Calculated properties

amorphous oxide with a metal composition of In:Ga:Zn = 1:4:1, In atom (neighbours O at 2.18, 2.20, 2.21, 2.26 and 2.47 Å; H at 1.78 Å; nearest metal Zn at 3.24 Å; 1.78 Å from the defect) at an O vacancy holding two H (charge 0; as two H on metals; the missing O was bonded to 1 In, 1 Ga and 1 Zn; nearest metals Zn at 2.1 Å, Ga at 2.2 Å, In at 2.6 Å, Ga at 2.8 Å and Zn at 3.1 Å)
functional: LAK on r²SCAN geometries
remark: such values missed their lab check, which had only other elements; a learned potential made the glass
quadrupole coupling C_Q of ¹¹⁵In: -321 MHz
field-gradient asymmetry η: 0.50

W(NtBu)2(NMe2)2 adsorbed on 4H-SiC(0001), with one H on each top Si atom, coverage 0.64 per nm², intact
functional: ωB97M-V//r²SCAN+rVV10
remark: not checked against measurements
adsorption energy (negative if bound): -0.81 eV

an extra Ni atom in porous organosilicate glass (SiCOH) with two methyl groups to three Si, mean over cells' lowest sites
functional: HSE06 on r²SCAN geometries
remark: not checked against measurements; the glass is a bond-switching model
transition level above valence band (+2/+1): 1.65 eV
transition level above valence band (+1/0): 4.61 eV
transition level above valence band (0/-1): 5.49 eV

thermal-mode ALD of TiN, step 1 Ti(CH3)Cl3, step 2 NH3, on the TiN(100) growth surface with both N and Ti in the terminating layer, doses: 10 Pa for 2 s then 100 Pa for 10 s, with 5 s purges
functional: a mean-field microkinetic model on rev-vdW-DF2 (worse than guessing on published processes)
remark: this model missed its lab check; the model lacks some of a nitride's states, so a lack of growth may be false; growth from the precursor alone may be false; the model has no sink for the precursor's carbon, so any that stays limits growth; by-products leave only because the model's crowding weakens their binding; self-limited growth
net N growth per cycle (400 °C): 1.4 atoms/nm²
net Ti growth per cycle (400 °C): 1.4 atoms/nm²

single In adatom on F-terminated Si(111) (one F per surface Si atom)
functional: transition-state theory on r²SCAN+rVV10
remark: this method missed its lab check on barriers; may depend on the cell and k-mesh; an idealized termination
rate per path of hopping in the easiest direction (25 °C): 1.3e+10 s⁻¹
rate per path of hopping in the easiest direction (100 °C): 3.2e+10 s⁻¹

outward migration of atomic fluorine at the silicon-terminated (011) surface of PtSi, a, b, c labelled so that b < a < c, most weakly bound adatom of the F layer at 5.1 atoms per square nanometre (4 per cell), all other adatoms left adsorbed, from the lowest-energy site between 2.37 and 4.73 Å deep to the lowest-energy site no deeper than 2.37 Å
functional: BEEF-vdW on rescaled rev-vdW-DF2 geometries
remark: not checked against measurements
overall barrier (without zero-point energy): 1.32 eV

SiHCl3 adsorbed on Si-terminated Mo3Si(110) precovered with 7.4 Br per nm², 1.35 nm² cell
functional: rev-vdW-DF2
remark: this method missed its lab check on clean surfaces; it binds differently on the clean surface
change in adsorption energy from the clean surface (positive if weaker): 0.17 eV

Zn_2 on 2D hexagonal BN (monolayer), lowest-energy isomer identified, without surface reaction
functional: r²SCAN+rVV10
remark: this method missed its lab check
binding energy per atom against isolated adatoms (positive if bound): 0.05 eV
energy to detach one atom as an isolated adatom: 0.09 eV
energy per atom relative to the bulk metal: 1.50 eV
binding energy per atom against free atoms (positive if bound): 0.19 eV

rs-GaN with 4.17 cation% Fe, zero external stress, random alloy modelled by one Ga46Fe2N48 SQS
functional: r²SCAN+rVV10
effective coordination number of Ga: 6.0
mean bond length of Ga: 2.105 Å
effective coordination number of Fe: 6.0
mean bond length of Fe: 2.133 Å
effective coordination number of N: 6.0
mean bond length of N: 2.106 Å

zinc blende ZnSe, selenium-site nitrogen, charge state -1, free-carrier scattering neglected, defect concentration 1 × 10²⁰ cm⁻³
functional: HSE06 (partly with r²SCAN force constants) + T-matrix and Boltzmann transport
remark: the same calculation in r2SCAN missed its lab check on dopants that give free carriers; the defect's scattering is probably a little low
mean phonon-defect scattering rate from the force-constant change alone (0.5 THz): 0.015 ns⁻¹
mean phonon-defect scattering rate from the force-constant change alone (1 THz): 0.46 ns⁻¹
mean phonon-defect scattering rate from the force-constant change alone (1.5 THz): 5.0 ns⁻¹
mean phonon-defect scattering rate from the force-constant change alone (2 THz): 30 ns⁻¹
mean phonon-defect scattering rate from the force-constant change alone (3 THz): 100 ns⁻¹

SiBrI3 adsorbed on tetragonal MoSi2(110) with mixed Mo/Si termination
functional: rev-vdW-DF2
remark: this method missed its lab check
adsorption energy (negative if bound): -3.18 eV
formation energy (against HBr(g), SiH4(g), HI(g) and H2(g)): -5.92 eV

amorphous Ta2O5 with 4.7 OH/nm², reaction O-Hf(C5H5)(NMe2)2* + H2O → O-Hf(C5H5)(NMe2)(OH)* + HNMe2 (co-reactant's ligand exchange; following O-H* + HfCp(NMe2)3 → O-Hf(C5H5)(NMe2)2* + HNMe2; the grafted Hf is bonded to one O of the surface), in-plane supercell area 1.27 nm²
functional: ωB97M-V//r²SCAN+rVV10
remark: r2SCAN+rVV10 missed its lab check on barriers; a higher saddle may lie on the way; a lower path may exist; one patch of a glass that a learned potential made; other bonds change too; the barrier may be largely the molecule's release from another site; the starting surface has a lower form
reverse barrier (from the adsorbed products): 1.18 eV

MgO(100) clean surface, reaction Si2Cl6 → SiCl3* + SiCl3* (dissociative adsorption; SiCl3 = trichlorosilyl), in-plane supercell area 1.41 nm²
functional: r²SCAN+rVV10
remark: not checked against measurements
reaction energy (from the separated reactants to the product): -1.44 eV

orthorhombic YF3, yttrium-site carbon
functional: G0W0@r²SCAN + r²SCAN relaxation energies
remark: an unsure finite-size correction; the host's gap may be too narrow; not converged with the cell's size; not checked against measurements
transition level above valence band (-4/-5): 9.86 eV

the transition state of the gas-phase abstraction Sn(CH3)4 + CH3 → Sn(CH2)(CH3)3 + CH4, doublet path
functional: ωB97X-D3(BJ)
C-H distance (breaking bond): 1.32 Å
C-H Mayer bond order (breaking bond): 0.53
C-H distance (forming bond): 1.37 Å
C-H Mayer bond order (forming bond): 0.52

rutile GeO2, germanium-site rhodium, most favourable atomic arrangement for each defect charge
functional: DFT-r2SCAN
remark: not checked against measurements
relaxation volume (charge +1, Fermi level at the valence band top): 3.8 Å³
relaxation volume (charge +1, Fermi level at the conduction band bottom): 12.0 Å³

SiH2Cl adsorbed on silicon-terminated NbSi2(10-12) after deposition of 13.7 at./nm² of silicon, slab cell with a surface area of 1.53 nm²
functional: optB88-vdW//rev-vdW-DF2
remark: the same calculation in rev-vdW-DF2 missed its lab check on clean surfaces; the surface itself rearranges; the layer has a lower arrangement that the search missed
formation energy (against SiH4(g), HCl(g) and H2(g)): -1.72 eV
change in adsorption energy from the clean surface (positive if weaker): -0.12 eV

amorphous Ga-Zn mixed oxide with a molar Ga-to-Zn ratio of 5:1, H atom (of a hydroxyl; nearest O at 0.966 and 1.94 Å; its O has Ga at 1.96 Å (which has 4 O), Ga at 2.04 Å (5 O)) at interstitial H (charge -1; as a hydroxyl; nearest metals Ga at 2.5 Å, Zn at 2.5 Å, Ga at 2.6 Å, Ga at 2.7 Å and Ga at 2.9 Å)
functional: DFT-r2SCAN
remark: such values missed their lab check, which had only other elements; a learned potential made the glass; metals trap two of the electrons
quadrupole coupling C_Q of ²H: 0.285 MHz
field-gradient asymmetry η: 0.07

α-Al2O3 (space group R-3c), C on Al's site next to Mg on Al's site, charge +3, spin 3/2, about C1 symmetry, nucleus: C with 3 O at 1.28 to 1.31 Å, part of the defect, 2.8 Å from the atom with the most spin
functional: PBEsol on HSE06 geometries
remark: the ground state is unsure
isotropic ¹³C hyperfine coupling a: -0.23 MHz
axial ¹³C hyperfine coupling b (A∥ = a + 2b): 0.51 MHz
net spin on the atom (in its Voronoi cell): 0.006 electrons

combined attack of H3PO4 and H3O⁺ on Si(OH)3-OH with Si–O bond breaking in aqueous medium, associative route in 1 M pre-associated etchant with 3 extra explicit solvent waters
functional: LC-ωPBE-D3(BJ)/SMD//B3LYP-D4
remark: this method missed its lab check; the change with temperature is unreliable
log10 of the Eyring rate per bond in s⁻¹ (80 °C, 1 mol/L of preassociated etchant): 2.5
log10 of the Eyring rate per bond in s⁻¹ (160 °C, 1 mol/L of preassociated etchant): 2.4

F-decorated Σ9 (114)[1-10] symmetric tilt grain boundary in fcc Ir, solute concentration per unit boundary area: 0.8 nm⁻²
functional: DFT-r2SCAN
remark: this method missed its lab check; a lower structure may exist
segregation energy from its most stable site in bulk Ir (negative if bound) (most stable site): -1.67 eV

TiSi2 (space group Fddd), vacancy-assisted potassium migration, on the Si sublattice, in a pair with one Si vacancy, cell setting with a < b < c
functional: DFT-r2SCAN
Bader charge of K (in the lowest state): 0.50 e
magnetic moment of K (in the lowest state): 0 μB
relaxation volume (in the lowest state): 12.1 Å³
shortest K-Ti distance (in the lowest state): 2.50 Å
shortest K-Si distance (in the lowest state): 2.82 Å

protolysis reaction In(CH3)3(g) + CH3C(O)OH(g) → In(CH3C(O)O)(CH3)2(g) + CH4(g)
functional: PBE0-D3(BJ)//ωB97X-D3(BJ)
remark: the same calculation in ωB97M-V missed its lab check on activation energies
activation enthalpy at 298 K (from separated reactants, singlet path): -35.7 kJ/mol

amorphous In-Ga-Zn oxide (In:Ga:Zn = 2:3:1), Zn atom (bonded to 4 O; 3.46 Å from the defect) at an O vacancy (charge 0; the missing O was bonded to 1 In and 2 Ga; nearest metals In at 1.3 Å, Ga at 1.8 Å, Ga at 2.4 Å, In at 3.3 Å and Zn at 3.5 Å)
functional: DFT-r2SCAN
remark: not checked against measurements; a learned potential made the glass; with the core hole its sign may differ
initial-state Zn 1s binding-energy shift (relative to its element's mean in the defect-free film): 0.24 eV
initial-state Zn 1s binding-energy shift (relative to the same atom without the defect): 0.01 eV

the gas-phase abstraction Sb(N(CH3)2)3 + H → Sb(CH3NCH2)(N(CH3)2)2 + H2
functional: r²SCAN-D4//ωB97X-D3(BJ)
reaction enthalpy at 298 K: -70.3 kJ/mol

Ti(CH3CH(CH3)O)* → Ti* + CH3CH(CH3)O* over the Si/Ti-terminated Ti5Si3 (0001) surface
functional: optB88-vdW//rev-vdW-DF2
remark: this method puts whole depositions too far uphill; the program warned about an electronic state
reaction energy (each species adsorbed separately): -0.47 eV

amorphous In-Ga mixed oxide with a molar In-to-Ga ratio of 1:5, O atom (bonded to 1 In and 2 Ga; 3.73 Å from the defect) at interstitial H (charge -1; as a hydroxyl; nearest metals Ga at 2.3 Å, Ga at 2.7 Å, Ga at 2.7 Å, Ga at 2.7 Å and In at 2.8 Å)
functional: DFT-r2SCAN
remark: not checked against measurements; a learned potential made the glass; metals trap two of the electrons, and in HSE06 such forms are almost never as stable as charge +1; includes a lasting rearrangement of the glass; without the cell's charged background, about 0.2 eV higher per unit of positive charge; with the core hole its sign may differ
initial-state O 1s binding-energy shift (relative to its element's mean in the defect-free film): -0.27 eV
initial-state O 1s binding-energy shift (relative to the same atom without the defect): 0.01 eV

Zr adatom on single-layer 1T-SnS2
functional: transition-state theory on PBEsol
remark: the same calculation in r2SCAN+rVV10 missed its lab check on barriers; the prefactor is assumed, and may be tenfold off
rate per path of hopping in the easiest direction (25 °C): 0.41 s⁻¹
rate per path of hopping in the easiest direction (100 °C): 230 s⁻¹
rate per path of hopping in the easiest direction (250 °C): 330000 s⁻¹
rate per path of hopping in the easiest direction (400 °C): 2e+07 s⁻¹

vacant O site near the interface of orthorhombic-phase HfO2(100) on amorphous SiO2, in orthorhombic HfO2, 0.3 Å from interface 1, at a mixed 2Hf/1Si coordinated site
functional: DFT-HSE06
remark: one site in one model
net spin moment (charge state -1): 1 μB
shortest distance across the vacancy, Si-Hf (charge state -1): 2.71 Å
largest Hirshfeld spin of one atom, on Si (charge state -1): 0.39 μB

near-interface V_As in a pseudomorphic Al0.25Ga0.75As/GaAs(001) heterostructure, 9.2 Å into the GaAs from interface 1, at a site bonded to 4 Ga, Fermi level at the VBM of GaAs, against grey As
functional: DFT-r2SCAN
remark: one site in one model; the defect moves or rebonds away from this site; not converged with the cell's size; not checked against measurements
formation energy (charge -2): 4.90 eV
formation energy (charge -3): 5.40 eV

monoclinic CoGe (space group C2/m), (110) top surface, current along [001], single crystal with fully diffuse surfaces
functional: r²SCAN + a Boltzmann size-effect model
remark: not checked against measurements; its bulk resistivity comes from a calculation that missed its lab check
thin-film resistivity at 295 K (5 nm thick): 60.3 μΩ cm
thin-film resistivity at 295 K (10 nm thick): 49.8 μΩ cm
thin-film resistivity at 295 K (20 nm thick): 43.4 μΩ cm

aqueous [Mn(C2H4NO2)(OH)(H2O)3] complex, distorted octahedral, sextet, ligand bound by 1 amine N and 1 carboxyl O; ligand, in any protonation state: glycinate
functional: B3LYP-D4/C-PCM with no outer waters
bond length from Mn to the ligand's carboxyl O: 2.194 Å
bond length from Mn to the ligand's amine N: 2.273 Å
bond length from Mn to hydroxide: 2.038 Å
shortest bond length from Mn to water: 2.291 Å
longest bond length from Mn to water: 2.345 Å